SmZn2Al2 (I4/mmm, No. 139) was studied in SevenNet-l3i5 (machine-learned potential) (remark: not the ground state), where its elastic constant C44 equals 25.38 GPa, its Poisson's ratio (Hill average) equals 0.359, its longitudinal speed of sound in a polycrystal equals 4.436 km/s, its transverse speed of sound in a polycrystal equals 2.079 km/s and its elastic Debye temperature equals 261.0 K.

Within PBEsol, a (110)-oriented surface of FeCo2Pt5Ni2 (P2/m, No. 10) (thickness t = 6.9 Å) is found to have a mean distance to the nearest neighbour of 2.496 Å, a distance between the film's outermost nuclei of 6.028 Å and a shortest distance between two atoms of 2.370 Å.

A V_In^× center (site 1 of 4) in ordered In0.5Ga0.5P0.875As0.125 (P1, No. 1) (supercell size: 32 atoms, reference: pure elements) was studied in AM05 (remark: doubtful: it includes the strain energy of another functional's geometry), where its formation energy equals 3.24 eV.

NbFeB4 (P6/mmm, No. 191) was studied in r²SCAN, where its density of states within about 0.4 eV of the Fermi level equals 0.372 states/eV per atom.

Within r²SCAN, Ag3Sn4 (C2/m, No. 12) is found to have a volume of 23.4 Å³ per atom.

Within HSE06, ordered Mg0.8Zn0.2Se (R3m, No. 160) is found to have a volume of 25.6 Å³ per atom.

Within r²SCAN, a neutral Co-on-Sn antisite in La4CoSnBi (P21/m) (28-atom cell) is found to have a density of states within about 0.4 eV of the Fermi level of 0.620 states/eV per atom.

Y2NiZnO6 (R-3, No. 148) was studied in HSE06, where its calculated smallest direct gap equals 3.126 eV.

A (001)-oriented surface of HfCrP (Pnma, No. 62) (thickness t = 7.5 Å) was studied in vdW-DF-cx, where its work function equals 3.78 eV.

A Pb_Sn center in Pd2Sn (Pnma, No. 62) (sublattice concentration 1/8) was studied in HSE06, where its density of states within about 0.4 eV of the Fermi level equals 0.280 states/eV per atom.

A (100)-oriented surface of Ir5Pt (Cmmm, No. 65) (thickness t = 3.8 Å) was studied in HSE06 (remark: doubtful: it includes the strain energy of another functional's geometry), where its surface energy equals 3.04 J/m².

Within HISS, Te substituting for S (next to 6 Pb) in Pb3Sn2S2Se3 (R3m) (1 in 8) is found to have a calculated widest gap near the Fermi level of 0.549 eV and a calculated gap between filled and empty levels of 0.549 eV.

Within optB86b-vdW, HfMoCr4 (F-43m) is found to have a density of states within about 0.4 eV of the Fermi level of 1.117 states/eV per atom.

Within HSE06, a Fe_Si^× center in FeAlSi (I4mm, No. 107) (supercell size: 27 atoms, reference: pure elements) (remark: doubtful: it includes the strain energy of another functional's geometry) is found to have a formation energy of -0.02 eV.

Within PBEsol, a Nb_Cd center in B1 cadmium(II) selenide (sublattice concentration 1/16) (remark: doubtful) is found to have a substitution energy of 0.28 eV.

Within HSE06, a (100)-oriented surface of Sr2CdSb2 (Cmc21, No. 36) (thickness t = 4.7 Å) is found to have a mean distance to the nearest neighbour of 2.973 Å, a distance between the film's outermost nuclei of 2.665 Å and a shortest distance between two atoms of 2.840 Å.

A Ni_Si center (site 4 of 6) in Ru5Co3Ge2Si6 (P4mm, No. 99) (with 16.7% nickel) was studied in HSE06, where its density of states within about 0.4 eV of the Fermi level equals 0.181 states/eV per atom, its spin polarisation near the Fermi level equals 8.33 % and its largest spin moment on one atom equals 1.913 μB.

MnFe2Pt2Ni (P4/mmm, No. 123) was studied in PBEsol (remark: not the ground state), where its magnetic moment equals 1.77 μB per atom.

Sc9NbGe6 (P-6, No. 174) (dopants close together) was studied in r²SCAN, where its interaction energy of the pair (negative for attraction) equals -0.428 eV.

Ca3PClIBr (Pmmm) was studied in WC, where its hole mass (harmonic mean over directions) equals 0.365 m_e.

A Sn_Pb center in Pb2TiNbO6 (P4/mmm, No. 123) (sublattice concentration 1/8) was studied in r²SCAN, where its lattice constant a equals 4.009 Å, its lattice constant c equals 7.996 Å, its mean distance from the doped site to its 12 nearest neighbours equals 2.846 Å and its change in volume per atom equals 0.332 %.

Within r²SCAN, a Bi_Sn center (site 1 of 4) in ordered Sn0.25Si0.25Ge0.5 (P3m1, No. 156) (sublattice concentration 1/12) is found to have a lattice constant a of 4.118 Å, a lattice constant c of 27.37 Å, a mean distance from the doped site to its 4 nearest neighbours of 2.723 Å and a change in volume per atom of 0.856 %.

A Sb_Ni^× center in half-Heusler NiMnSb (F-43m, No. 216) (24 atoms per supercell) was studied in r²SCAN, where its mean outward shift of the defect site's first shell of neighbours equals 0.264 Å and its largest shift of a host atom equals 0.319 Å.

Within r²SCAN, the (0001) surface of CdO (P63/mmc) (7.1 Å film) is found to have a surface energy of 0.64 J/m². As measured, CdO (Fm-3m) has a mean surface energy of 0.5 J/m² (rough surface enthalpy from heat of dissolution of powder, heat of solution calorimetry).